{"formula": "tetragonal Mo2MnB2", "sg": "P4/mbm", "xc": "r²SCAN", "product of resistivity and electron mean free path along the least favourable axis [×10⁻¹⁶ Ω m²]": 19.5}
{"formula": "orthorhombic CaAg2", "sg": "Imma", "xc": "r²SCAN", "product of resistivity and electron mean free path along the least favourable axis [×10⁻¹⁶ Ω m²]": 20.5}
{"formula": "Pd8P", "sg": "I4/mmm", "xc": "r²SCAN", "product of resistivity and electron mean free path along the least favourable axis [×10⁻¹⁶ Ω m²]": 8.68}
{"formula": "monoclinic Ni3Cu4Zn2", "sg": "C2/m", "xc": "r²SCAN", "product of resistivity and electron mean free path along the least favourable axis [×10⁻¹⁶ Ω m²]": 8.50}